DFT results

| compound | symmetry | method | surface energy [J m-2] |
|---|---|---|---|
| Ba8Sr8Ti15GeO48(112) slab | #107 | r²SCAN | 1.47 |